{"formula": "aqueous-phase OH⁻ attack cleaving the B–O linkage of a B(OH)2-OSi(OH)3 cluster representing borosilicate glass", "case": "3 additional explicit H₂O, etchant at 1 mol L⁻¹, associative reaction path", "xc": "ωB97M-V/SMD//B3LYP-D4", "remark": "this method missed its lab check", "gas-phase electronic component of the free-energy barrier at 25 °C [kJ/mol]": 14.3, "continuum solvation contribution to ΔG‡ at 25 °C [kJ/mol]": 29.9, "zero-point vibrational energy (ZPVE) contribution to the Gibbs energy of activation at 25 °C [kJ/mol]": -0.8, "thermal enthalpy term ΔH‡_therm of the Gibbs energy of activation at 25 °C [kJ/mol]": -0.9, "entropic contribution (−TΔS‡) to the Gibbs free energy of activation at 25 °C [kJ/mol]": 1.8}
{"formula": "Si(CH3)3 adsorbate on W(110)", "xc": "rev-vdW-DF2", "net adsorbate charge (Bader partitioning of the electron density) [e]": -0.28, "work-function difference between the surface with and without the adsorbate, one adsorbate per 1.14 nm² [eV]": -0.75, "highest-frequency harmonic mode of the adsorbate [cm⁻¹]": 3034}
{"formula": "gas-phase reaction CH3CH(CH3)NCHCHNC(CH2)CH3 → CH3C(CH2)NCHCHNH + CH3CHCH2", "xc": "RPBE//PBE0-D3(BJ)", "remark": "not checked against measurements", "molar reaction enthalpy at 298 K [kJ/mol]": 63.3}
{"formula": "Ru4 adsorbed on NH2-terminated α-cristobalite SiO2(101) with 4.9 groups per nm²", "case": "most stable configuration found, no reaction with the surface", "xc": "r2SCAN+rVV10", "remark": "this method missed its lab check; may include a change of the surface itself; an atom lies within the surface; includes the cost of raising sunken adatoms to the surface; the surface is metastable, as it has a lower form; the flat form isn't level", "energy gain per atom on clustering of isolated adatoms (positive if clustering is favourable) [eV]": 1.40}
{"formula": "gaseous SiI2⁺", "case": "doublet, cation of: diiodosilylene", "xc": "ωB97X-D3(BJ)", "q_Hirshfeld(Si) [e]": 0.44, "net charge on each I atom from Hirshfeld population analysis [e]": 0.28, "Hirshfeld Nα − Nβ for the Si atom": 0.56, "Hirshfeld Nα − Nβ for each I atom": 0.22}
{"formula": "wurtzite AlN", "sg": "P63mc", "case": "aluminum-site manganese, charge state +2, 2 unpaired electrons, free-carrier scattering neglected, defect concentration 1 × 10²⁰ cm⁻³", "xc": "HSE06 (partly with r2SCAN force constants) + T-matrix and Boltzmann transport", "remark": "the same calculation in r2SCAN missed its lab check on dopants that give free carriers; the defect's scattering is probably a little low; leaves out scattering by the defect's spin or reorientation", "phonon thermal conductivity normal to the c-axis at 300 K [W/m-K]": 197, "lattice contribution to the thermal conductivity in the c direction at 300 K [W/m-K]": 181}
{"formula": "gaseous SnF3", "case": "name: tin trifluoride", "xc": "r2SCAN-D4//ωB97X-D3(BJ)", "remark": "not checked against measurements", "ionization energy without geometry relaxation [eV]": 11.12, "adiabatic ionisation energy [eV]": 10.21, "vertical electron affinity EA_v [eV]": 3.33, "adiabatic EA [eV]": 3.97, "anion VDE [eV]": 4.35}
{"formula": "silyl-transfer reaction TiBr4 + SiH2Cl2 → Ti(SiHCl2)Br3 + HBr in the gas phase", "xc": "transition-state theory with Eckart tunneling on PW6B95-D3(BJ)//ωB97X-D3(BJ)", "remark": "not checked against measurements", "log10 rate constant (cm3 molecule-1 s-1, 100 °C, high-P limit)": -39.5, "log10 rate constant (cm3 molecule-1 s-1, 200 °C, high-P limit)": -34.1, "log10 rate constant (cm3 molecule-1 s-1, 300 °C, high-P limit)": -30.5, "log10 rate constant (cm3 molecule-1 s-1, 400 °C, high-P limit)": -28.0}